Computed values

Compound	System	Method	Remark	Result
hydroxylated monoclinic HfO2(001), with 7.6 bridging OH per nm²	surface O atom (bonded to 2 Hf; accepting an H bond from O; 0.7 Å below the adsorbate-free surface's top heavy atom) beside reacted HBr (split into Br (on Hf) and H (on O)), coverage 0.95 per nm²	r2SCAN on r2SCAN+rVV10 geometries	other products may be lower	O Bader charge (ground state) -1.28 e; net Bader charge of the core-ionized oxygen atom, core-hole charge included -0.77 e
hydroxylated α-cristobalite SiO2(101) (single silanols, 4.9 OH/nm²)	O atom (in C3H11AlNO3; bonded to H and O; accepting an H bond from O) of the adsorbed product of the step O-AlH2(NMe3)* + O3 → O-AlH(NMe3)(OOOH)* (earlier: AlH3(NMe3) binds at O-H and loses H as H2), θ = 0.61 nm⁻²	r2SCAN on r2SCAN+rVV10 geometries	the product may have lower forms	O Bader charge (ground state) -0.63 e
hydroxylated hexagonal La2O3(0001), with 10.0 OH per nm²	surface O atom (bonded to 3 La, and to In of the adsorbate; 0.8 Å below the adsorbate-free surface's top heavy atom) beside the adsorbed product of the step O-H* + InMe3 → O-InMe2* + CH4, coverage 0.83 per nm²	r2SCAN on r2SCAN+rVV10 geometries	one of several forms of this termination; the surface is metastable, as it has a lower form; the product may have lower forms	O Bader charge (ground state) -1.34 e